First-principles data

PBEsol ΔSCF on r²SCAN+rVV10 geometries gives a Si atom (bonded to 2 H, and to 2 Ni of the surface) of intact adsorbed SiH4 on clean (110) surface of NiAl (surface concentration Γ = 1.08 nm⁻²) (remark: not checked against measurements; partly dissociated, with a bond stretched by over 18%) a Si 2p3/2 BE shift from Si with 4 bonded H neighbors in SiH4 vapor (WF of the adsorbate-free surface added) of -2.10 eV.
r²SCAN on r²SCAN+rVV10 geometries gives a free-standing (211) film of 3 cation layers cut from antipolar orthorhombic (Pbca) HfO2 (indexed on a 10.0 × 5.2 × 5.0 Å cell, bare) (remark: not checked against measurements) a surface energy (mean of both faces) of 1.38 J/m2, a ΔE_tot w.r.t. the bulk P21/c phase of 687.3 meV per cation, a relative energy of the parent bulk polymorph, referenced to bulk monoclinic P21/c of 44.1 meV per cation and a size of the vacuum-level shift from one face to the other of 0.00 eV.
LAK + Landauer transport gives the Σ13 (510)[001] symmetric tilt grain boundary in bcc Mo (remark: the same calculation in r2SCAN missed its lab check) a Sharvin-corrected specific resistance of 0.621 fΩ m², an average probability of electron reflection of 42.6 % and a Landauer conductance per unit area of 0.6859 ×10¹⁵ S/m².
r²SCAN on r²SCAN+rVV10 geometries gives a C atom (in C6H14NSi; bonded to H, N and 2 C; one of 2 alike) of reacted SiH3(NiPr2) (split into C6H14NSi (on O and Ru) and 3 × H (on Ru)) on O(2×2)/Ru(0001) surface with hcp-site O at 1/4 ML coverage (surface concentration Γ = 0.99 nm⁻²) (remark: other products may be lower; the hole is probably overscreened in this small cell) a Bader charge on core-ionised C, counting the hole's positive charge of -0.69 e and an extra electrons in the adsorbate's Bader volumes with the core hole relative to the ground state (overestimate of charge transfer) of 0.42.
B2GP-PLYP-D3(BJ)//ωB97X-D3(BJ) predicts that the gas-phase dissociative electron attachment e⁻ + CuF(dmap) → Cu(dmap) + F⁻ (dmap: 1-dimethylamino-2-propoxo) (remark: not checked against measurements) has a thermochemical onset at 0 K of 0.58 eV.
transition-state theory on ωB97M-V//r²SCAN+rVV10 with a CCSD(T) cluster correction gives the reaction Si-H* + ZnEt2 → Si-ZnEt* + C2H6 (ligand exchange on a hydrogen-ended surface) on (2×1)-reconstructed Si0.5Ge0.5(100) surface with each dimer atom capped by a single hydrogen atom (surface supercell of 1.22 nm²) (remark: not checked against measurements; one random arrangement of the alloy) a log k (base 10, s⁻¹) referenced to the adsorbed state, T = 100 °C of -8.2, a log k (base 10, s⁻¹) referenced to the adsorbed state, T = 200 °C of -3.7, a log k (base 10, s⁻¹) referenced to the adsorbed state, T = 300 °C of -0.8 and a log k (base 10, s⁻¹) referenced to the adsorbed state, T = 400 °C of 1.2.
RPBE gives the Co adatom on Si-terminated fluorite CoSi2(111) (ideal cut, lowest-energy termination) (remark: not checked against measurements; a lower form of the defect may exist; this ideal face wouldn't be stable in equilibrium) an effective formation energy (stoichiometric bulk reference, 300 °C) of 0.74 eV.
transition-state theory on HSE06-D3(BJ)//r²SCAN+rVV10 gives the reaction [C4H12NSi]* + Mo(CO)6 → [C4H12NSi]Mo(CO)5* + CO at a full inhibitor layer of bis(dimethylamino)dimethylsilane (bound by SiMe2(NMe2)2 + H* → SiC4H12N* + C2H7N; 2.1 per nm²), less one molecule per cell, on a-SiO2 with a surface OH coverage of 4.1 per nm² (lateral cell area 1.45 nm², under 10 Pa of gas) (remark: not checked against measurements; an unconfirmed saddle; one patch of a glass that a learned potential made; the reference layer relaxed to a lower form; the slab has a lower form; with estimated vibrations) a log10 k_fwd (k_fwd in s⁻¹, adsorbed reactant) at 250 °C of -4.9.
ωB97X-D3(BJ) gives gaseous ClO2⁻ (singlet, anion of: chlorine dioxide) a Cl–O interatomic distance (central atom to ligand) of 1.555 Å and a bond angle ∠(O–Cl–O) of 113 °.
harmonic transition-state theory on RPBE//rev-vdW-DF2 predicts that H* + BF* → B* + HF* on Rh(211) has a log10 of the forward rate constant in site⁻¹ s⁻¹ at 200 °C and unit coverages of -7.3, a log10 of the forward rate constant in site⁻¹ s⁻¹ at 300 °C and unit coverages of -3.7, a log10 of the forward rate constant in site⁻¹ s⁻¹ at 400 °C and unit coverages of -1.2 and a 300 °C reverse rate constant per site at unit coverages, log10(k/s⁻¹) of 7.6.
optB88-vdW//rev-vdW-DF2 gives the surface reaction Co(TMEDA)Cl2(ads) + AlCl2(ads) → Co(TMEDA)Cl(ads) + AlCl3(ads) on CoAl(110) with Al/Co termination (tmeda: tetramethylethylenediamine) (remark: this method puts whole depositions too far uphill) a ΔE_rxn (species adsorbed separately) of -0.63 eV.
ωB97M-V/SMD//B3LYP-D4 predicts that the first intermediate in the aqueous cleavage of the Si-Si bond of SiH(SiH3)2-SiH3 (a cluster model of silicon) by water (helped by ethylenediamine) (3 further explicit waters, etchant at 1 mol/L, associative path; at this point: adduct) has a Si-Si Wiberg bond order (bond to the leaving group) of 0.96, a net atomic charge of the silicon centre from intrinsic atomic orbitals of 0.27 e, a net atomic charge of the leaving Si from IAO population analysis of 0.35 e and a Wiberg bond order (WBO) of the new silicon–oxygen bond of 0.36.